First-principles data

Formula; Symmetry; System; Functional; Result; measured
tetragonal Ba2SrNa; P4mm; -; GGA-PBEsol; bulk modulus B_0 9 GPa; -
tetragonal Ba2SeH2; I4/mmm; -; HISS; calculated bandgap energy 3.28 eV; -
rock-salt ZnO; Fm-3m; +0.75% uniaxial strain along [001]; QSGW; calculated lowest direct band-gap energy E_dir 4.795 eV; unstrained ZnO (P63mc): band gap 3.44 eV (0 K)
monoclinic PbTiO3 (lead titanium oxide); P2_1/m; (100) biaxial strain, ε = -3%; r²SCAN; "wavenumber of the lowest-lying optical phonon at the Brillouin zone centre (negative if imaginary) 50.46 cm⁻¹; mean clamped-ion dielectric constant 5.213; direction-averaged n(0) 2.283"; "unstrained PbTiO3 (P4mm): electronic permittivity 7 (300 K); unstrained PbTiO3 (tetragonal, P4mm): refractive index 2.75 (at 589 nm)"